## trigonal CdHg₅S₅Se (P3m1)
LDA results
remark: doubtful: it includes the strain energy of another functional's geometry
heat of formation: -0.29 eV atom⁻¹

## InGa3Al4Sb8 (R3m)
MACE-MPA-0+D3(BJ) (machine-learned potential) results
heat of formation: -0.08 eV atom⁻¹

## Y2AuIr (Fm-3m)
rev-vdW-DF2 results
heat of formation: -0.87 eV atom⁻¹

## orthorhombic Pt₃Ag₅ (Cmmm)
PET-MAD-S 1.6 (machine-learned potential) results
heat of formation: 0.01 eV atom⁻¹

## hexagonal Nb₆FeAl₂ (P-62m)
r2SCAN+rVV10 results
heat of formation: -0.13 eV atom⁻¹

## CoAg7 (I4/mmm)
SevenNet-0 (machine-learned potential) results
heat of formation: 0.19 eV atom⁻¹

## LiHg2GaTe4 (I-42m)
TM results
remark: doubtful: it includes the strain energy of another functional's geometry
heat of formation: -0.33 eV atom⁻¹

## Pd3Ga2 (P-3m1)
r²SCAN results
heat of formation: -0.56 eV atom⁻¹

## rhombohedral Cs₃TlF₄ (R3m)
HSE06 results
heat of formation: -2.49 eV atom⁻¹

## trigonal Hg₂Be₂SeTe₃ (P3m1)
PET-OMat-S (machine-learned potential) results
heat of formation: -0.20 eV atom⁻¹

## monoclinic Sr₂Pb₂Mg₂P₂BiSb (Cm)
PET-MAD-S 1.6 (machine-learned potential) results
heat of formation: -0.68 eV atom⁻¹

## hexagonal BaMoSe₃ (P6₃/mmc)
HSE06 results
remark: doubtful: it includes the strain energy of another functional's geometry
heat of formation: -1.17 eV atom⁻¹

## orthorhombic FePt₂Ni (Pmmm)
rVV10 results
heat of formation: -0.15 eV atom⁻¹

## Sc3CoCd (P63/mmc)
SCAN results
remark: doubtful: it includes the strain energy of another functional's geometry
heat of formation: -0.24 eV atom⁻¹

## Mg2Al2Te5 (P-3m1)
HSE06+D3(BJ) results
remark: doubtful: it includes the strain energy of another functional's geometry
heat of formation: -0.70 eV atom⁻¹

## tetragonal TiPtNi₂Ge₂ (P4mm)
PBEsol results
heat of formation: -0.50 eV atom⁻¹

## tetragonal AuZn₂Ag (P4/mmm)
HSE06 results
remark: doubtful: it includes the strain energy of another functional's geometry
heat of formation: -0.15 eV atom⁻¹

## tetragonal BaIn₆Al₂ (P4/mmm)
LDA results
heat of formation: -0.13 eV atom⁻¹

## hexagonal RbKSc₂S₄ (P-6m2)
BLYP results
remark: doubtful: it includes the strain energy of another functional's geometry
heat of formation: -1.93 eV atom⁻¹

## hexagonal Hf₄C₂TeSe (P-6m2)
PBEsol results
heat of formation: -1.09 eV atom⁻¹

## orthorhombic ZnIn₅ (Cmmm)
PBEsol results
heat of formation: 0.06 eV atom⁻¹

## Lu3ScO6 (R-3)
SevenNet-0 (machine-learned potential) results
heat of formation: -3.70 eV atom⁻¹

## orthorhombic Ag₂SnPbTe₄ (Fmm2)
vdW-DF2 results
heat of formation: -0.12 eV atom⁻¹

## AlNbF8 (Amm2)
LDA results
remark: doubtful: it includes the strain energy of another functional's geometry
heat of formation: -3.33 eV atom⁻¹

## orthorhombic LaZnGa (Ima2)
rev-vdW-DF2 results
remark: doubtful: it includes the strain energy of another functional's geometry
heat of formation: -0.55 eV atom⁻¹

## monoclinic BaAgBiTe₃ (P2₁/m)
PET-MAD-S 1.6 (machine-learned potential) results
heat of formation: -0.85 eV atom⁻¹

## monoclinic C₇H₄I₂Se (P2₁/m)
rVV10 results
heat of formation: 0.12 eV atom⁻¹

## monoclinic SnSTe (P2/m)
PET-OMAD-S (machine-learned potential) results
remark: doubtful: it includes the strain energy of another functional's geometry
heat of formation: -0.22 eV atom⁻¹

## monoclinic NbW₄PtAl₂ (Pm)
mBEEF results
heat of formation: -0.14 eV atom⁻¹

## hexagonal Ca₃Ta₂O₃Se₄ (P6₃)
r²SCAN results
heat of formation: -2.20 eV atom⁻¹

## tetragonal AgAuZnSiSe₄ (I-4)
PBEsol results
heat of formation: -0.26 eV atom⁻¹

## Zn4MnSe4Te (I-4)
LDA results
heat of formation: -0.47 eV atom⁻¹